{"formula": "Ag2Ga2Se3S", "sg": "C2", "case": "(110) surface, ending in S over Ga and, on the other side, ending in Ag over Se", "xc": "DFT-r2SCAN", "mean surface energy [J/m²]": 0.39, "mean tensile surface stress averaged over directions [N/m]": -0.1}
{"formula": "LaPd2O4", "sg": "I41/a", "case": "(001) surface, ending in 2 O over 2 Pd and, on the other side, ending in La over 2 O", "xc": "DFT-r2SCAN", "mean surface energy [J/m²]": 2.01, "mean tensile surface stress averaged over directions [N/m]": -0.5}
{"formula": "cubic intermetallic Au2ZrAl", "sg": "Fm-3m, no. 225", "case": "(111) surface, terminated by half a plane of Au over Zr and, on the other side, terminated by half a plane of Au over Al", "xc": "DFT-r2SCAN", "mean surface energy [J/m²]": 1.31, "mean tensile surface stress averaged over directions [N/m]": 2.6}
{"formula": "rhombohedral intermetallic Cr5Al8", "sg": "R3m, no. 160", "case": "(10-11) surface, terminated by 2 Al over 2 Al and Al and, on the other side, terminated by Al over Al and 2 Cr", "xc": "DFT-r2SCAN", "mean surface energy [J/m²]": 1.36, "mean tensile surface stress averaged over directions [N/m]": 1.8}
{"formula": "rhombohedral Co4ZnSi3 (cobalt zinc silicide)", "sg": "R3, no. 146", "case": "(01-12) surface, terminated by Si over CoSi and, on the other side, terminated by Zn over CoSi", "xc": "DFT-r2SCAN", "mean surface energy [J/m²]": 2.20, "mean tensile surface stress averaged over directions [N/m]": 2.4}
{"formula": "monoclinic intermetallic La4RuAu3", "sg": "Pm, no. 6", "case": "(001) surface, terminated by La over Au", "xc": "DFT-r2SCAN", "mean surface energy [J/m²]": 0.97, "mean tensile surface stress averaged over directions [N/m]": 1.1}
{"formula": "tetragonal Mn5GeB2", "sg": "I4/mcm, no. 140", "case": "(101) surface, terminated by Mn over Mn and B and, on the other side, terminated by Mn over B, Mn and Ge", "xc": "DFT-r2SCAN", "mean surface energy [J/m²]": 2.10, "mean tensile surface stress averaged over directions [N/m]": 1.0}
{"formula": "V2GaC MAX phase", "case": "(10-11) surface, terminated by C over Ga and, on the other side, terminated by Ga over V", "xc": "DFT-r2SCAN", "mean surface energy [J/m²]": 2.51, "mean tensile surface stress averaged over directions [N/m]": 1.4}
{"formula": "Cu2InAlS4", "sg": "I-4", "case": "(110) surface, ending in CuInS2 over S and, on the other side, ending in S over CuAl", "xc": "DFT-r2SCAN", "mean surface energy [J/m²]": 0.58, "mean tensile surface stress averaged over directions [N/m]": 0.2}
{"formula": "tetragonal BaSrAg2Se2F2", "sg": "P4mm, no. 99", "case": "(100) surface, terminated by BaAgSeF over SrAgSeF and, on the other side, terminated by SrAgSeF over BaAgSeF", "xc": "DFT-r2SCAN", "mean surface energy [J/m²]": 0.69, "filled surface states above valence top [eV]": 0.50, "mean tensile surface stress averaged over directions [N/m]": -0.2}
{"formula": "monoclinic Ti3Ni4P4 (titanium nickel phosphide)", "sg": "Pm, no. 6", "case": "(001) surface, terminated by P over Ni, Ni, P and Ti and, on the other side, terminated by Ti over P, Ni, Ni, P, Ti and Ti", "xc": "DFT-r2SCAN", "mean surface energy [J/m²]": 1.93, "mean tensile surface stress averaged over directions [N/m]": 1.0}
{"formula": "monoclinic La6N3SeS2", "sg": "C2/m, no. 12", "case": "(100) surface, terminated by La over NS and, on the other side, terminated by La over NSe", "xc": "DFT-r2SCAN", "mean surface energy [J/m²]": 0.61, "mean tensile surface stress averaged over directions [N/m]": 1.5}
{"formula": "rhombohedral La8GeAs3Se4", "sg": "R-3m, no. 166", "case": "(10-11) surface, terminated by half a plane of La over GeAsSe2, 4 La and As2Se2 and, on the other side, terminated by half a plane of La over As2Se2, 4 La and GeAsSe2", "xc": "r2SCAN+rVV10", "mean surface energy [J/m²]": 1.45, "mean tensile surface stress averaged over directions [N/m]": 0.1}
{"formula": "Al4B6O15", "sg": "R3", "case": "(11-20) surface, ending in B over O and, on the other side, ending in O over B", "xc": "DFT-r2SCAN", "mean surface energy [J/m²]": 1.47, "filled surface states above valence top [eV]": 1.58, "empty surface states below conduction bottom [eV]": 0.78, "mean tensile surface stress averaged over directions [N/m]": -0.6}
{"formula": "tetragonal YNiB4 (yttrium nickel boride)", "sg": "I4/mmm, no. 139", "case": "(101) surface, terminated by half a plane of B over Y and, on the other side, terminated by half a plane of B over 4 B", "xc": "DFT-r2SCAN", "mean surface energy [J/m²]": 2.60, "mean tensile surface stress averaged over directions [N/m]": 0.9}
{"formula": "hexagonal intermetallic LaPt5", "sg": "P6/mmm, no. 191", "case": "(0001) surface, terminated by 3 Pt over LaPt2 and, on the other side, terminated by LaPt2 over 3 Pt", "xc": "DFT-r2SCAN", "mean surface energy [J/m²]": 1.88, "mean tensile surface stress averaged over directions [N/m]": 2.2}
{"formula": "monoclinic CaFe3O(PO4)3", "sg": "P2_1/m, no. 11", "case": "(001) surface, terminated by O over 3 O and, on the other side, terminated by O over O and P", "xc": "r2SCAN+U", "mean surface energy [J/m²]": 0.82, "filled surface states above valence top [eV]": 0.72, "mean tensile surface stress averaged over directions [N/m]": 2.4}
{"formula": "AuCu3-type ScGa3", "case": "(100) surface, terminated by ScGa over 2 Ga and, on the other side, terminated by 2 Ga over ScGa", "xc": "DFT-r2SCAN", "mean surface energy [J/m²]": 1.07, "mean tensile surface stress averaged over directions [N/m]": 2.3}
{"formula": "PrRhGe3", "sg": "I4mm", "case": "(001) surface, ending in Pr over Ge and, on the other side, ending in Rh over 2 Ge", "xc": "DFT-r2SCAN", "mean surface energy [J/m²]": 1.43, "mean tensile surface stress averaged over directions [N/m]": 0.4}
{"formula": "UCu4Ag", "sg": "F-43m", "case": "(110) surface, ending in 2 Cu over UCu2Ag and, on the other side, ending in UCu2Ag over 2 Cu", "xc": "DFT-r2SCAN", "mean surface energy [J/m²]": 1.62, "mean tensile surface stress averaged over directions [N/m]": 1.1}
{"formula": "Ag2Al2TeS3", "sg": "C2", "case": "(110) surface, ending in Ag over S and, on the other side, ending in S over Al", "xc": "DFT-r2SCAN", "mean surface energy [J/m²]": 0.50, "filled surface states above valence top [eV]": 0.48, "mean tensile surface stress averaged over directions [N/m]": -0.5}
{"formula": "hexagonal Hf3Cu4Si2 (hafnium copper silicide)", "sg": "P-62m, no. 189", "case": "(10-10) surface, terminated by half a plane of Cu over Si and, on the other side, terminated by half a plane of Cu over HfCu2", "xc": "DFT-r2SCAN", "mean surface energy [J/m²]": 2.30, "mean tensile surface stress averaged over directions [N/m]": 1.8}
{"formula": "Y5Cu3", "sg": "P4/mmm", "case": "(101) surface, ending in Cu over Cu and Cu and, on the other side, ending in Y over Y, Y, Y and Y", "xc": "DFT-r2SCAN", "mean surface energy [J/m²]": 1.33, "mean tensile surface stress averaged over directions [N/m]": 0.5}
{"formula": "cubic intermetallic Y3Ni6Ga2", "sg": "Im-3m, no. 229", "case": "(211) surface, terminated by Y over Ni (out of 3 Ni), Ni6Ga (out of Ni6Ga2) and 2 Y and, on the other side, terminated by Ga (out of Ni6Ga2) over 2 Y, 2 Ni (out of 3 Ni) and 2 Ga", "xc": "DFT-r2SCAN", "mean surface energy [J/m²]": 1.69, "mean tensile surface stress averaged over directions [N/m]": 0.9}